- Cu4Ge2Te3Se3 (P1): PBEsol energy of formation -0.12 eV per atom
- RbPt2Se3 (R-3m): PBEsol energy of formation -0.62 eV per atom
- RbSrCl2Br (P4/mbm): PET-OMAD-S (machine-learned potential) energy of formation -2.24 eV per atom
- AgCd2AlSe4 (I-42m): PBEsol energy of formation -0.57 eV per atom
- Sc5ZrRu6 (Immm): PET-OMAD-S (machine-learned potential) energy of formation -0.55 eV per atom
- MgLaRu (P-62m): r2SCAN energy of formation -0.16 eV per atom
- Pd2Cu2InSn (I4mm): BEEF-vdW (remark: doubtful: it includes the strain energy of another functional's geometry) energy of formation -0.21 eV per atom
- LaAuO3 (P21/m): BEEF-vdW (remark: doubtful: it includes the strain energy of another functional's geometry) energy of formation -1.92 eV per atom
- Ta2Nb2Pt5 (Immm): PBEsol energy of formation -0.52 eV per atom
- Hf6TiN7 (I4/mmm): HSE06 energy of formation -1.75 eV per atom
- Rb2TeCl4I2 (I4/m): PBEsol energy of formation -1.23 eV per atom
- Cs2BrClF12 (R-3): r2SCAN+rVV10 (remark: doubtful: it includes the strain energy of another functional's geometry) energy of formation -1.51 eV per atom
- In2AlP3 (Cm): PBEsol energy of formation -0.33 eV per atom
- NiGaSnSiO6 (R3): LDA (remark: doubtful: it includes the strain energy of another functional's geometry) energy of formation -1.85 eV per atom
- ScTe4 (P4/mcc): HSE06 (remark: doubtful: it includes the strain energy of another functional's geometry) energy of formation -0.66 eV per atom
- Ag6CdHg2Sn3S6Se6 (P1): PBEsol energy of formation -0.23 eV per atom
- As9Se4S2 (P-1): rev-vdW-DF2 energy of formation -0.05 eV per atom
- ZrPbO4 (I4_1md): HSE06 energy of formation -2.17 eV per atom
- strontium stannate (R-3c): LDA energy of formation -2.62 eV per atom
- Zr5Sc3Si (Fmm2): r2SCAN energy of formation -0.13 eV per atom
- CsRb2I3Br6 (C2/m): r2SCAN energy of formation -1.23 eV per atom
- MnPdTe2 (R3m): LDA (remark: doubtful: it includes the strain energy of another functional's geometry) energy of formation 0.02 eV per atom
- La3In2Ga2 (C2/m): r2SCAN+SOC (remark: doubtful: it includes the strain energy of another functional's geometry) energy of formation -0.69 eV per atom
- InGa5TeSe5 (Cm): r2SCAN+rVV10 energy of formation -0.61 eV per atom
- CsKNa2Te2 (P-3m1): MACE-MPA-0 (machine-learned potential) energy of formation -1.01 eV per atom
- ReGaSi (P4/nmm): vdW-DF-C09 (remark: doubtful: it includes the strain energy of another functional's geometry) energy of formation -0.31 eV per atom
- Sc3InN4 (Pmmn): r2SCAN energy of formation -1.61 eV per atom
- rubidium hexachlorozirconate (I4/m): HSE06 energy of formation -2.13 eV per atom
- V2CuPtPd12 (I4/mmm): r2SCAN+SOC (remark: doubtful: it includes the strain energy of another functional's geometry) energy of formation -0.17 eV per atom
- SnGe (P2_1): r2SCAN+D3(BJ)-ATM energy of formation 0.14 eV per atom
- MgHgPbSiP4 (I-4): LDA energy of formation -0.14 eV per atom
- MgCd2Zn2Se5 (R3m): LDA (remark: doubtful: it includes the strain energy of another functional's geometry) energy of formation -0.69 eV per atom